Relaxed structures from a DFT study of As on Al's site at the Al core of the 90° Shockley partial in AlAs (F-43m)

They can include metastable forms and reference structures, such as a clean host or a free molecule. Learned potentials proposed many of the starting structures, and made any amorphous part.

The defect in the dipole's cell (Al287As289, charge +1, net moment 1 μB), relaxed in r2SCAN:
576
Lattice="19.6482 -19.728 0.0167 22.0094 19.728 -0.0284 0 0 16.0645" pbc="T T T"
Al 22.731 -16.023 0.015
As 22.63 -13.562 0.008
Al 18.007 -12.732 0.009
As 10.991 -10.262 0.02
As 27.229 -7.002 0
Al 29.539 -6.219 0.022
Al 8.617 -6.118 0.011
As 29.606 -3.751 0.016
As 8.528 -3.656 0.013
Al 3.814 -2.865 0.009
Al 1.101 0.417 0.014
As 35.474 2.833 0.008
As 21.203 2.876 -0.01
Al 16.703 3.701 0.001
Al 23.534 3.718 -0.01
Al 37.8 3.71 -0.015
As 30.654 6.119 0.037
As 16.726 6.151 0.007
As 23.639 6.175 -0.003
Al 19.035 6.978 -0.002
Al 25.97 6.993 0.003
Al 32.991 6.975 0.003
As 12.156 9.418 -0.009
As 19.058 9.433 0.006
As 26.004 9.456 -0.001
Al 14.458 10.213 0.028
Al 21.361 10.273 -0.005
Al 28.331 10.285 0.01
As 21.321 12.734 -0.009
As 28.306 12.752 -0.008
Al 16.721 13.479 -0.003
Al 23.63 13.564 -0.013
As 23.512 16.024 -0.025
Al 18.885 16.827 -0.024
As 3.44 -0.418 0.076
Al 7.967 0.415 0.058
As 14.347 2.994 0.051
Al 30.639 3.637 0.098
As 14.431 12.658 0.074
Al 31.923 -3.022 0.229
As 13.812 0.62 0.324
As 32.478 -0.613 0.743
Al 11.527 0.68 1.541
As 34.78 -0.619 1.75
Al 12.19 -6.072 1.95
As 12.242 -3.581 1.86
Al 14.664 -2.826 1.95
As 28.855 -0.475 1.941
Al 24.381 0.429 1.931
As 16.976 -16.843 2.012
Al 19.29 -16.014 2.017
As 19.173 -13.556 2.014
As 26.061 -13.523 1.995
Al 14.48 -12.758 2.018
Al 21.484 -12.737 2.014
As 14.477 -10.275 2.011
As 21.452 -10.278 2.008
As 28.335 -10.273 1.999
Al 23.758 -9.45 2.01
Al 30.651 -9.526 2.011
Al 9.829 -9.399 2.032
Al 16.813 -9.445 2.013
As 30.644 -7.093 2.015
As 16.858 -6.972 2.011
As 23.791 -6.993 2.005
As 9.84 -6.905 2.02
Al 19.2 -6.163 2.007
Al 26.1 -6.186 2.005
As 5.035 -3.668 2.025
As 19.338 -3.699 2.008
As 26.2 -3.724 1.997
Al 35.152 -3.051 2.016
Al 21.679 -2.863 1.997
Al 28.506 -2.935 2.015
As 22.029 -0.412 1.98
Al 17.543 0.443 1.982
Al 39.321 0.433 1.968
As 4.224 2.869 2.003
As 17.775 2.883 2.022
As 24.699 2.879 1.989
As 10.933 3.005 1.952
Al 34.2 3.589 2.019
Al 20.089 3.712 2.003
Al 27.066 3.684 2
Al 6.482 3.76 1.973
As 34.15 6.086 2.001
As 13.291 6.246 2.016
As 20.177 6.166 2.008
As 27.144 6.152 2.007
Al 8.704 7.018 1.966
Al 15.606 6.984 2.02
Al 22.49 7.003 2.005
Al 29.489 6.965 2.048
As 15.614 9.425 2.031
As 22.523 9.463 2.005
As 29.516 9.451 2.019
Al 17.91 10.249 2.014
Al 24.841 10.292 2.005
As 17.869 12.702 2.015
As 24.813 12.756 1.998
Al 20.158 13.545 2
Al 27.134 13.595 2.002
As 20.038 16.004 1.985
Al 22.326 16.848 1.982
As 21.99 19.303 1.985
Al 32.935 -6.312 2.123
Al 7.359 -2.788 2.056
As 15.205 -0.366 2.071
Al 4.646 0.425 2.057
Al 13.207 3.823 2.052
As 7.035 -0.338 2.185
As 31.768 2.784 2.153
As 32.893 -3.875 2.265
Al 31.084 0.413 2.476
As 11.8 -0.401 3.743
Al 11.181 -2.787 3.938
As 38.117 -0.425 3.918
Al 27.708 0.416 3.896
Al 35.74 0.418 3.886
As 20.441 -16.852 4.024
Al 22.741 -16.024 4.03
As 15.678 -13.564 4.021
As 22.628 -13.568 4.022
Al 18.005 -12.738 4.02
Al 24.924 -12.742 4.02
As 10.993 -10.272 4.032
As 17.981 -10.275 4.015
As 24.884 -10.291 4.016
Al 20.304 -9.457 4.015
Al 27.186 -9.494 4.012
Al 13.319 -9.4 4.011
As 27.187 -7.055 4.014
As 20.347 -6.995 4.01
As 13.339 -6.905 3.99
Al 29.502 -6.343 4.023
Al 22.663 -6.166 4.01
Al 15.694 -6.106 4.006
Al 8.682 -6.014 4.034
As 29.495 -3.922 4.006
As 36.285 -3.776 4.047
As 22.792 -3.706 4.003
As 15.793 -3.619 4.007
As 8.706 -3.494 4.039
Al 3.794 -2.872 4.024
Al 18.191 -2.856 4.007
Al 25.11 -2.88 4.001
As 3.447 -0.42 4.019
As 18.537 -0.409 4.042
As 25.408 -0.424 3.971
Al 1.125 0.423 3.998
Al 20.903 0.422 4.003
As 28.217 2.84 4.03
As 14.326 2.889 4.005
As 21.211 2.874 4.008
As 35.453 2.86 4.007
As 7.549 3.014 4.012
Al 16.63 3.702 4.026
Al 23.543 3.711 4
Al 37.796 3.702 3.986
Al 9.832 3.816 4.006
As 16.725 6.154 4.027
As 23.649 6.175 4.008
As 9.849 6.251 3.974
Al 12.148 7.026 4.026
Al 19.031 6.976 4.018
Al 25.98 7.002 4.011
Al 32.993 6.964 4.017
As 19.056 9.43 4.018
As 12.149 9.458 4.021
As 26.024 9.474 4.01
Al 14.466 10.205 4.048
Al 21.359 10.27 4.014
Al 28.355 10.32 4.019
As 21.317 12.729 4.008
As 28.36 12.808 4.006
Al 16.723 13.495 4.031
Al 23.624 13.559 4.004
As 23.499 16.017 3.991
Al 18.882 16.849 3.984
Al 14.069 0.437 4.097
Al 30.625 3.63 4.149
As 30.65 6.112 4.08
As 14.45 12.64 4.09
Al 31.705 -3.048 4.267
Al 8.034 0.617 4.288
As 31.194 -0.627 4.8
Al 10.345 0.618 5.422
As 28.882 -0.622 5.777
As 34.81 -0.482 5.926
Al 39.302 0.421 5.936
As 16.957 -16.852 6.024
Al 19.278 -16.025 6.03
As 19.164 -13.565 6.03
As 26.058 -13.523 6.045
Al 14.514 -12.72 6.029
Al 21.478 -12.746 6.032
As 21.444 -10.286 6.026
As 28.336 -10.269 6.024
As 14.492 -10.248 6.015
Al 23.751 -9.461 6.022
Al 9.83 -9.404 6.04
Al 16.825 -9.433 6.016
As 16.866 -6.965 6.002
As 23.777 -7.007 6.021
As 9.841 -6.911 6.037
Al 19.205 -6.161 6.014
Al 26.086 -6.217 6.024
Al 12.188 -6.065 6.021
As 26.162 -3.764 6.018
As 5.006 -3.702 6.024
As 19.341 -3.701 6.005
As 12.247 -3.574 6.025
Al 28.471 -3.043 6.004
Al 21.681 -2.866 6.01
Al 35.128 -2.947 6.036
Al 7.317 -2.811 6.035
As 22.029 -0.417 6.003
Al 24.353 0.441 5.991
As 4.209 2.874 6.031
As 10.979 2.946 5.958
As 17.752 2.866 6.025
As 24.682 2.888 6.015
Al 20.069 3.698 6.015
Al 27.036 3.706 6.015
Al 6.477 3.758 6.046
Al 13.26 3.75 6.019
As 13.29 6.194 6.016
As 20.176 6.158 6.022
As 27.134 6.169 6.026
As 34.198 6.164 6.024
Al 8.706 7.017 5.997
Al 15.596 6.979 6.038
Al 22.49 6.992 6.017
As 22.521 9.452 6.019
As 29.511 9.465 6.034
Al 17.912 10.239 6.028
Al 24.838 10.278 6.018
As 17.879 12.689 6.027
As 24.801 12.739 6.01
Al 20.161 13.553 6.014
Al 27.121 13.57 6.009
As 20.04 16.016 5.996
Al 22.329 16.857 5.998
As 22.007 19.316 5.975
Al 30.646 -9.502 6.05
As 30.642 -7.065 6.054
Al 32.944 -6.303 6.11
Al 14.659 -2.794 6.054
As 6.746 -0.412 6.116
Al 4.471 0.414 6.07
Al 17.383 0.422 6.064
Al 34.277 3.699 6.05
Al 29.477 6.986 6.063
As 15.611 9.422 6.055
As 32.911 -3.862 6.196
As 15 -0.35 6.194
As 31.946 2.834 6.172
Al 32.598 0.454 6.488
As 10.217 -0.406 7.704
Al 10.834 -2.788 7.941
As 25.565 -0.418 7.938
Al 27.948 0.421 7.908
Al 35.965 0.398 7.887
As 20.429 -16.854 8.043
Al 22.727 -16.023 8.05
As 15.679 -13.556 8.041
As 22.629 -13.562 8.042
Al 18.006 -12.732 8.038
Al 24.918 -12.701 8.039
As 17.977 -10.267 8.029
As 24.897 -10.252 8.034
Al 20.302 -9.451 8.033
Al 27.206 -9.454 8.031
Al 13.325 -9.428 8.029
As 13.368 -6.953 8.005
As 20.342 -6.988 8.027
As 27.23 -7.001 8.035
Al 15.719 -6.152 8.02
Al 22.662 -6.162 8.028
Al 8.611 -6.127 8.048
As 36.279 -3.798 8.024
As 15.856 -3.695 8.009
As 22.797 -3.698 8.021
Al 3.813 -2.864 8.043
Al 18.217 -2.872 8.02
Al 25.119 -2.864 8.018
As 18.597 -0.43 8.004
As 38.268 -0.434 7.976
Al 1.099 0.417 8.049
Al 20.914 0.425 8.001
As 35.474 2.832 8.041
As 7.624 2.877 8.02
As 21.204 2.876 8.024
As 28.247 2.862 8.001
As 14.41 3.019 8.031
Al 23.533 3.717 8.022
Al 37.8 3.71 8.017
Al 9.874 3.773 7.97
Al 16.694 3.763 8.035
As 9.851 6.214 7.992
As 16.759 6.201 8.042
As 23.64 6.174 8.029
Al 12.155 6.989 8.026
Al 19.056 7.006 8.033
Al 25.969 6.991 8.036
Al 32.99 6.974 8.035
As 12.155 9.425 8.029
As 19.07 9.455 8.038
As 26.002 9.454 8.031
Al 21.371 10.285 8.028
Al 28.329 10.28 8.043
As 21.325 12.743 8.023
As 28.3 12.745 8.025
Al 16.722 13.482 8.03
Al 23.633 13.568 8.02
As 23.512 16.027 8.008
Al 18.886 16.829 8.009
As 10.99 -10.264 8.053
Al 29.54 -6.221 8.058
As 29.607 -3.753 8.05
As 8.517 -3.67 8.05
As 3.437 -0.417 8.111
Al 7.923 0.403 8.085
Al 30.638 3.636 8.129
As 30.653 6.118 8.069
Al 14.458 10.218 8.064
As 14.432 12.663 8.107
Al 31.923 -3.023 8.263
Al 13.971 0.622 8.281
As 32.479 -0.614 8.776
Al 11.651 0.61 9.406
As 34.78 -0.619 9.782
As 12.262 -3.575 9.887
As 16.976 -16.843 10.046
As 19.171 -13.555 10.046
As 26.064 -13.529 10.03
Al 21.483 -12.736 10.047
As 14.476 -10.277 10.043
As 21.45 -10.276 10.04
As 28.336 -10.276 10.034
Al 16.815 -9.453 10.041
Al 23.756 -9.448 10.043
As 16.861 -6.984 10.037
As 23.788 -6.991 10.037
Al 19.198 -6.165 10.036
Al 26.097 -6.184 10.037
Al 12.193 -6.062 9.982
As 19.34 -3.702 10.035
As 26.197 -3.721 10.029
Al 35.152 -3.051 10.05
Al 21.68 -2.862 10.026
Al 28.504 -2.934 10.047
Al 14.707 -2.824 9.999
As 28.852 -0.474 9.971
As 15.294 -0.432 10.049
As 22.05 -0.414 9.995
Al 17.566 0.409 10.041
Al 24.393 0.43 9.955
Al 39.323 0.433 10.004
As 4.223 2.868 10.036
As 10.97 2.935 9.963
As 17.777 2.869 10.037
As 24.702 2.88 10.02
Al 20.08 3.707 10.037
Al 27.067 3.685 10.032
Al 6.485 3.751 10.004
Al 13.233 3.8 10.012
As 34.15 6.085 10.034
As 13.299 6.231 10.047
As 20.184 6.165 10.04
As 27.145 6.153 10.04
Al 8.709 7.013 9.997
Al 15.606 6.99 10.048
Al 22.493 7.002 10.039
As 22.525 9.463 10.038
Al 17.911 10.253 10.047
Al 24.842 10.291 10.038
As 17.869 12.706 10.048
As 24.812 12.755 10.031
Al 20.159 13.548 10.033
Al 27.133 13.593 10.035
As 20.039 16.006 10.018
Al 22.326 16.85 10.015
As 21.993 19.305 10.023
Al 19.289 -16.013 10.051
Al 14.479 -12.76 10.05
Al 30.653 -9.531 10.052
Al 9.83 -9.399 10.065
As 30.645 -7.097 10.052
As 9.844 -6.906 10.052
As 5.031 -3.671 10.058
Al 7.356 -2.794 10.092
Al 4.642 0.423 10.095
Al 34.199 3.588 10.052
Al 29.489 6.965 10.081
As 15.615 9.431 10.066
As 29.517 9.45 10.052
Al 32.935 -6.313 10.158
As 7.023 -0.347 10.225
As 31.767 2.783 10.185
As 32.893 -3.875 10.299
Al 31.082 0.413 10.508
As 11.813 -0.387 11.719
Al 27.709 0.417 11.928
Al 35.738 0.418 11.919
Al 24.924 -12.743 12.05
As 17.979 -10.275 12.049
As 24.883 -10.291 12.048
Al 20.302 -9.456 12.048
Al 27.184 -9.493 12.042
Al 13.317 -9.401 12.043
As 27.185 -7.054 12.046
As 20.344 -6.994 12.043
As 13.34 -6.91 12.021
Al 22.66 -6.163 12.043
Al 15.703 -6.136 12.041
As 29.493 -3.922 12.039
As 15.817 -3.672 12.039
As 22.79 -3.703 12.036
Al 18.198 -2.859 12.038
Al 25.108 -2.877 12.034
Al 11.203 -2.76 11.955
As 25.408 -0.421 12.004
As 38.115 -0.425 11.951
Al 1.13 0.423 12.037
Al 14.123 0.377 12.017
Al 20.962 0.421 12.034
As 14.333 2.851 11.996
As 21.22 2.876 12.039
As 35.452 2.86 12.04
As 7.563 3.002 12.037
Al 16.628 3.688 12.032
Al 23.548 3.715 12.032
Al 37.795 3.702 12.019
Al 9.854 3.79 11.98
As 9.856 6.231 12
As 23.653 6.178 12.042
Al 19.03 6.973 12.044
Al 25.983 7.005 12.045
Al 32.992 6.963 12.049
As 19.056 9.428 12.05
As 26.025 9.476 12.043
Al 21.358 10.269 12.045
As 21.317 12.729 12.04
As 28.363 12.81 12.038
Al 23.623 13.559 12.036
As 23.499 16.017 12.025
Al 18.881 16.849 12.017
As 20.441 -16.852 12.058
Al 22.742 -16.025 12.063
As 15.677 -13.564 12.054
As 22.627 -13.568 12.055
Al 18.004 -12.738 12.053
As 10.993 -10.273 12.065
Al 29.5 -6.342 12.056
Al 8.686 -6.008 12.063
As 36.285 -3.777 12.08
As 8.719 -3.491 12.068
Al 3.795 -2.873 12.056
As 3.455 -0.42 12.064
As 18.636 -0.423 12.063
As 28.217 2.841 12.063
As 16.726 6.144 12.051
As 30.65 6.112 12.113
Al 12.158 6.997 12.055
As 12.153 9.436 12.06
Al 14.465 10.2 12.082
Al 28.356 10.322 12.052
As 14.449 12.636 12.125
Al 16.722 13.493 12.065
Al 30.625 3.63 12.181
Al 31.704 -3.047 12.3
Al 8.052 0.603 12.316
As 31.191 -0.627 12.833
Al 10.381 0.605 13.419
As 28.88 -0.62 13.81
As 14.492 -10.249 14.048
As 16.869 -6.973 14.046
Al 12.193 -6.058 14.049
As 19.344 -3.702 14.042
Al 28.468 -3.041 14.035
Al 21.684 -2.865 14.046
As 34.808 -0.483 13.958
Al 17.463 0.406 14.047
Al 24.366 0.442 14.033
Al 39.301 0.421 13.969
As 10.958 2.94 13.976
As 17.754 2.856 14.04
As 24.686 2.89 14.048
Al 13.243 3.687 13.995
Al 20.072 3.697 14.043
Al 27.038 3.708 14.049
Al 8.708 7.013 14.013
Al 22.488 6.991 14.049
As 24.803 12.74 14.043
Al 20.159 13.549 14.046
Al 27.123 13.572 14.04
As 20.038 16.013 14.028
Al 22.327 16.855 14.03
As 22.004 19.314 14.008
As 16.957 -16.852 14.057
Al 19.278 -16.024 14.063
As 19.163 -13.564 14.064
As 26.06 -13.526 14.073
Al 14.514 -12.72 14.062
Al 21.477 -12.745 14.063
As 21.442 -10.285 14.059
As 28.336 -10.273 14.051
Al 23.749 -9.46 14.053
Al 30.647 -9.506 14.078
Al 9.832 -9.4 14.072
Al 16.827 -9.438 14.056
As 30.642 -7.068 14.085
As 23.775 -7.005 14.053
As 9.846 -6.906 14.067
Al 32.943 -6.304 14.142
Al 19.206 -6.162 14.05
Al 26.084 -6.215 14.055
As 26.16 -3.763 14.05
As 5.01 -3.7 14.055
As 12.257 -3.564 14.05
Al 35.126 -2.948 14.069
Al 7.324 -2.813 14.058
Al 14.682 -2.816 14.061
As 15.13 -0.397 14.08
As 22.049 -0.418 14.051
Al 4.493 0.414 14.11
As 4.217 2.873 14.062
Al 34.276 3.699 14.083
Al 6.486 3.755 14.065
As 13.299 6.143 14.057
As 20.173 6.156 14.053
As 27.136 6.171 14.059
As 34.197 6.164 14.056
Al 15.594 6.959 14.06
Al 29.478 6.988 14.096
As 15.609 9.405 14.087
As 22.519 9.452 14.051
As 29.513 9.468 14.066
Al 17.908 10.23 14.059
Al 24.838 10.279 14.05
As 17.877 12.681 14.06
As 32.91 -3.863 14.228
As 6.777 -0.41 14.164
As 31.945 2.834 14.204
Al 32.596 0.455 14.52
As 10.307 -0.368 15.763
Al 27.949 0.421 15.946
Al 35.963 0.398 15.919
As 13.368 -6.949 16.036
As 15.852 -3.682 16.047
Al 10.848 -2.781 15.969
As 18.596 -0.429 16.042
As 25.566 -0.418 15.982
As 38.265 -0.436 16.007
Al 20.918 0.424 16.041
As 28.248 2.862 16.035
Al 9.859 3.792 15.978
As 9.848 6.226 16.021
Al 12.156 6.982 16.047
As 20.432 -16.854 16.074
As 15.679 -13.555 16.073
Al 24.918 -12.701 16.066
As 17.978 -10.267 16.069
As 24.896 -10.252 16.064
Al 20.302 -9.451 16.067
Al 27.205 -9.455 16.059
Al 13.326 -9.426 16.061
As 20.343 -6.988 16.063
Al 22.663 -6.162 16.063
Al 15.718 -6.146 16.057
As 36.278 -3.801 16.056
As 22.798 -3.698 16.057
Al 18.22 -2.873 16.055
Al 25.12 -2.865 16.052
As 7.622 2.882 16.053
